{"formula": "BaSr3Mg2As3P", "sg": "Cm, no. 8", "xc": "mBEEF", "BaSr3Mg2As4–BaSr3Mg2P4 mixing energy (Cm endmembers as reference) [meV per atom]": -2.842}